DFT results

Task: estimate the PBEsol+U result for CaCdMo2O8 (space group I-4).
Answer: theoretical widest gap in the density of states around EF 2.514 eV and theoretical energy separation between the highest filled and lowest empty states 2.514 eV

Q: What does HSE06@PBE give for the (1 0 0) face of SrCsBr₃ (space group Pnma) (film 12.6 angstroms in thickness)?
A: The electron affinity χ is 2.19 eV.

Q: What does PET-MAD-S 1.6 (machine-learned potential) give for the (11-20) face of CuAl (space group R-3m) (film 8.3 angstroms in thickness)?
A: The specific surface energy is 1.39 J/m².

Q: What does DFT-PBEsol give for the (1 1 0) face of fct PtCo (film 3.8 angstroms in thickness)?
A: The E_vac − EF is 5.28 eV.

Task: estimate the MACE-MPA-0 (machine-learned potential) result for Al₃Ir (space group Pm-3m).
Answer: formation enthalpy -0.46 eV/atom

Q: What does DFT-PBE give for the (0 1 0) face of Ti₂N₂O (space group Cc) (film 10.3 angstroms in thickness)?
A: The electron affinity χ is 4.64 eV.

Q: What does DFT-PBEsol give for a neutral Ga interstitial in Ga5AlP6 (space group Pm) (24-atom cell, from the pure elements)?
A: The E_f is 3.44 eV.

Task: estimate the DFT-PBEsol result for ScYP₂O₈ (space group I-4m2).
Answer: static dielectric constant 11.1

Task: estimate the DFT-PBE result for the (11-20) face of AgCo (space group P-6m2) (film 8.1 angstroms in thickness).
Answer: E_vac − EF 4.17 eV

Task: estimate the DFT-PBE result for a slab model of the (001) surface of Al₂Ga (~9 Å slab cut parallel to the {111} planes of the cubic parent structure).
Answer: E_vac − EF 3.97 eV

Task: estimate the PBE+D3(BJ) result for a two-dimensional (2D) nanosheet of Mo₂SSe₂Te (space group P2₁/m) (1-layer-thick film) (remark: doubtful).
Answer: electron affinity χ 3.70 eV

Q: What does DFT-PBEsol give for the (1 0 0) face of GaIn₃Te₄ (space group I-42m) (film 4.1 angstroms in thickness)?
A: The specific surface energy is 0.26 J/m².

Q: What does DFT-PBE give for the (10-10) face of NiRu (space group R-3m) (film 4.5 angstroms in thickness) (remark: doubtful: it includes the strain energy of another functional's geometry)?
A: The specific surface energy is 2.50 J/m².

Measurements on GaPO4 (P3121) find a formation enthalpy of -1413 kJ/mol, or -2.441 eV/atom (trigonal).
Q: What does DFT-PBEsol give for alpha-GaPO₄ (space group P3₁21)?
A: The formation enthalpy is -2.18 eV/atom.

Task: estimate the DFT (LDA) result for the (10-10) surface of wurtzite AlN (space group P63mc) (10.8 Å film) (remark: doubtful: it includes the strain energy of another functional's geometry).
Answer: specific surface energy 2.61 J/m²

Q: What does vdW-DF give for the (0 0 1) face of AlMoB MAB phase (space group Cmcm) (film 6.2 angstroms in thickness)?
A: The near-Fermi-level density of states (DOS, window half-width ≈ 0.2 eV) is 0.702 states/eV per atom.

Q: What does DFT-PBEsol give for the (1 0 0) face of Ni₂Co₂Fe (space group C2/m) (film 14.2 angstroms in thickness)?
A: The near-Fermi-level density of states (DOS, window half-width ≈ 0.2 eV) is 1.143 states/eV per atom, the spin polarisation near the Fermi level is -70.00 % and the largest on-site spin moment is 2.629 μ_B.

Q: What does DFT-PBEsol give for Ni₂CoMgC (space group P4/mmm)?
A: The near-Fermi-level density of states (DOS, window half-width ≈ 0.4 eV) is 0.644 states/eV per atom.

Task: estimate the PBE+D3(BJ) result for a sheet of BiSbSe3 (space group R3m) (1 layer) (remark: doubtful).
Answer: electron affinity χ 4.90 eV

In the lab, AlAs (F-43m) shows an ionisation energy of 6 eV.
Task: estimate the LAK result for the (10-10) face of wurtzite AlAs (film 13.8 angstroms in thickness).
Answer: E_vac − E_VBM 5.64 eV

Task: estimate the DFT-PBE result for the (1 0 0) face of PdPtGeSi (space group Pmn2₁) (film 3.6 angstroms in thickness) (remark: doubtful: it includes the strain energy of another functional's geometry).
Answer: specific surface energy 1.04 J/m²

Q: What does DFT-PBE give for the (11-20) face of TaYC₂ (space group R-3m) (film 9.7 angstroms in thickness)?
A: The E_vac − EF is 3.20 eV.

Q: What does DFT (LDA) give for a substitutional Bi impurity at the Sn site (Bi(Sn)) in Si₂GeSn (space group P3m1) (doped with 25% bismuth)?
A: The near-Fermi-level density of states (DOS, window half-width ≈ 0.4 eV) is 0.204 states/eV per atom.

Task: estimate the WC result for Ga₃AlO₆ (space group Cm).
Answer: formation enthalpy -2.30 eV/atom

Task: estimate the HSE06@PBE result for a two-dimensional (2D) nanosheet of Sn₂HfS₆ (space group C2/m) (2-layer slab).
Answer: electron affinity χ 5.35 eV

Q: What does DFT-PBEsol give for GaIn₂N₃ (space group P3m1)?
A: The lattice constant a is 3.408 angstrom and the c is 16.72 angstrom.

Task: estimate the DFT-PBE result for a slab model of the (001) surface of CuNi₃Pt₂ (~12 Å thick ({101} of the parent tetragonal lattice), outermost Ni replaced by Pd) (remark: doubtful).
Answer: E_vac − EF 5.25 eV

Q: What does DFT-PBEsol give for the (1 1 0) face of Al₂NiRu (space group P4/mmm) (film 4.2 angstroms in thickness)?
A: The E_vac − EF is 4.86 eV.

Task: estimate the DFT-PBE result for NbTaK₂O₆ (space group R3m).
Answer: formation enthalpy -2.69 eV/atom

Q: What does DFT-PBEsol give for the (1 0 0) face of WTa (space group Cmmm) (film 8.0 angstroms in thickness)?
A: The near-Fermi-level density of states (DOS, window half-width ≈ 0.2 eV) is 1.045 states/eV per atom.

Task: estimate the DFT-PBEsol result for the (001) surface of rock-salt CsBr (space group Fm-3m) (14.4 Å film).
Answer: mean NN distance 3.563 angstrom, slab thickness between the outermost nuclei 10.75 angstrom and minimum nearest-neighbour distance 3.555 angstrom

Task: estimate the RPBE result for the (1 0 0) face of GaInTe₅ (space group I-4) (film 15.9 angstroms in thickness) (remark: doubtful: it includes the strain energy of another functional's geometry).
Answer: specific surface energy 0.02 J/m²